DFT results

With RPBE//r2SCAN+rVV10, we obtain for the removal of one surface atom as RuCl4(g) on initially bare Ru(10-10), after adsorbing 6.5 Cl per nm² (0.92 nm² cell) (remark: not checked against measurements; an upper bound; its electronic state is in doubt; r2SCAN+rVV10's magnetism here may be an artefact) a minimum removal energy over the sites sampled, any ligands coming from the surface of 6.25 eV.

Calculations on the removal of one surface atom as AlF3(g) on F-covered AlN(10-10) at a coverage of 8.6 F atoms/nm², starting from the clean surface (0.93 nm² cell) with rev-vdW-DF2//r2SCAN+rVV10 (remark: not checked against measurements; a rebuilt layer, which a real surface needn't reach; an upper bound) yield a minimum removal energy over the sites sampled, any ligands coming from the surface of 4.96 eV.